| Crystal | System | Functional | Remark | Defect level (0/-2) above EV of a-InGaZnO₄ [eV] |
|---|---|---|---|---|
| interstitial O near the a-SiO₂/a-InGaZnO₄ interface (model 2) | 6.3 Å into the amorphous InGaZnO4 from interface 2, bonded to 1 Ga + 1 In + 1 Zn at charge +2, bonded to 1 Ga + 1 In + 1 Zn at charge -2 | DFT (r2SCAN) | one site in one model; the glass itself may hold the carrier; the defect moves or rebonds away from this site; not converged with the cell's size; its depth differs with its charge; the same calculation in HSE06 missed its lab check | 0.85 |